crystal; space group; case; method; remark; result
low-density amorphous InGaZnO₄ (5.53 g/cm³); -; "O atom (neighbours Ga at 1.85 Å (which has 4 O), Zn at 2.04 Å (5 O), In at 2.10 Å (6 O); 3.09 Å from the defect) at an O vacancy holding one H (charge -1; as H on metal; the missing O was bonded to 2 In, 1 Ga and 1 Zn; nearest metals Zn at 1.6 Å, In at 2.0 Å, In at 2.7 Å, Ga at 3.3 Å and Zn at 3.4 Å)"; r²SCAN ΔSCF; "not checked against measurements; a learned potential made the glass; metals trap two of the electrons, and in HSE06 such forms are almost never as stable as charge +1; includes a lasting rearrangement of the glass; without the cell's charged background, about 0.2 eV higher per unit of positive charge"; core-level O 1s binding-energy shift (relative to its element's mean in the defect-free film) -1.05 eV
BHF₂(ads) on W(110); -; -; r²SCAN+rVV10//rev-vdW-DF2; the same calculation in rev-vdW-DF2 missed its lab check on binding energies; "harmonic free energy of adsorption at 10 Pa (200 °C) -0.33 eV; harmonic free energy of adsorption at 10 Pa (300 °C) -0.08 eV; harmonic free energy of adsorption at 10 Pa (400 °C) 0.18 eV"
the gas-phase dissociative electron attachment e⁻ + RuMe(CO)2 → Ru(CO)2 + CH3⁻; -; -; B2GP-PLYP-D3(BJ)//ωB97X-D3(BJ); not checked against measurements; thermochemical threshold energy at 0 K 2.02 eV
bare anatase TiO2(101); -; "Si atom (in C3H9Si; bonded to 3 C, and to O of the surface) of the adsorbed product of the step SiMe3(NMe2) → SiMe3* + NMe2*, coverage 0.86 per nm²"; r²SCAN ΔSCF on r²SCAN+rVV10 geometries; "not checked against measurements; the product may have lower forms"; "core-level Si 2p3/2 binding-energy shift (relative to Si bonded to N and 3 C in gaseous SiMe3(NMe2)) 0.45 eV; initial-state part of the Si 2p3/2 shift (relative to Si bonded to N and 3 C in gaseous SiMe3(NMe2)) 1.60 eV; final-state (screening) part of the Si 2p3/2 shift (relative to Si bonded to N and 3 C in gaseous SiMe3(NMe2)) -1.15 eV"
amorphous multicomponent oxide with In, Ga and Zn cations in a mole ratio of 1:3:6; -; "Zn atom (bonded to 4 O; 3.10 Å from the defect) at an O vacancy holding two H (charge +2; as one H on metal and a hydroxyl; the missing O was bonded to 1 Ga and 3 Zn; nearest metals Ga at 1.8 Å, Zn at 2.1 Å, Zn at 2.3 Å, Zn at 2.8 Å and Zn at 3.3 Å)"; r2SCAN meta-GGA; "not checked against measurements; a learned potential made the glass; the structure isn't a minimum in HSE06; without the cell's charged background, about 0.2 eV higher per unit of positive charge; with the core hole its sign may differ"; "initial-state Zn 1s binding-energy shift (relative to its element's mean in the defect-free film) 0.38 eV; initial-state Zn 1s binding-energy shift (relative to the same atom without the defect) 0.02 eV"
(100) 180° domain wall in tetragonal Pb₀.₆₆₇Sr₀.₃₃₃TiO₃; -; one randomly generated configuration with 180 sites; r²SCAN+rVV10; -; "lattice constant a (of a single domain) 3.897 Å; lattice constant c (of a single domain) 4.032 Å"
OsSi; No. 221; randomly distributed Si_Os substitutional defects, c = 6.1/100 per lattice site, or 12% relative to Os sites only; DFT (PBEsol); many defects may have changed form on relaxing; "root-mean-square displacement of the atoms from their lattice sites 0.27 Å; largest principal strain against the perfect crystal at equal volume (in any cell, uncertain by up to 2 points) 0.8 %"
CaCdPt; No. 62; r²SCAN geometry, b < a < c setting; DFT (PBEsol); -; "product ρλ of resistivity and mean free path (constant mean free path, along a) 19.2 ×10⁻¹⁶ Ω m²; product ρλ of resistivity and mean free path (constant mean free path, along b) 16.8 ×10⁻¹⁶ Ω m²; product ρλ of resistivity and mean free path (constant mean free path, along c) 16.6 ×10⁻¹⁶ Ω m²; product ρλ of resistivity and mean free path (constant mean free path, from the conductivity's mean over directions) 17.4 ×10⁻¹⁶ Ω m²"
Si0.5Ge0.5(100)-(2×1), with one H on each dimer atom; -; reacted N2O (split into N2 (with no bond to the surface) and O (on Si)), coverage 0.82 per nm²; r²SCAN on r²SCAN+rVV10 geometries; "one random arrangement of the alloy; other products may be lower"; shift of the vacuum level by the adsorbate (relative to the adsorbate-free surface) 0.06 eV
CaNiIn4; Cmcm; r2SCAN structure, axes a < c < b; HSE06 + Boltzmann transport with a constant relaxation time; the same calculation in r2SCAN missed its lab check on Hall coefficients for a constant mean free path; "ordinary weak-field Hall coefficient at 295 K (negative if electron-like) (field along a) 0.089 ×10⁻¹⁰ m³/C; ordinary weak-field Hall coefficient at 295 K (negative if electron-like) (field along b) 0.932 ×10⁻¹⁰ m³/C; ordinary weak-field Hall coefficient at 295 K (negative if electron-like) (field along c) 2.48 ×10⁻¹⁰ m³/C; ordinary weak-field Hall coefficient at 295 K (negative if electron-like) (averaged over directions) 1.17 ×10⁻¹⁰ m³/C"
F interstitial in amorphous In-Ga-O (In:Ga = 3:1); -; site occupied as fluoride at defect charge -1, F bound 1.95 Å from Ga and 2.33 Å from In, electron chemical potential at the CBM, ½F₂ reference state; DD-PBE0; "a learned potential made the glass; not checked against measurements; one site in one model"; formation energy (charge -1) -2.81 eV
bare Mo(110); -; "MoOF4 adsorbed on a full inhibitor layer of aniline (bound by aniline → C6H6N* + ½ H2; 2.6 per nm²), 1.54 nm² cell"; transition-state theory on r²SCAN+rVV10; "not checked against measurements; each molecule is taken to wait as the bound ion; the adsorbed precursor is ionized, so this holds only at about one per cell; with estimated vibrations"; "Arrhenius activation energy of molecular desorption (400 °C) 1.68 eV; log10 of the prefactor of molecular desorption in s⁻¹ (400 °C) 15.9; log10 of the rate constant of molecular desorption in s⁻¹ (250 °C) -0.4; log10 of the rate constant of molecular desorption in s⁻¹ (400 °C) 3.3; log10 of the rate constant of molecular desorption in s⁻¹ (550 °C) 5.6"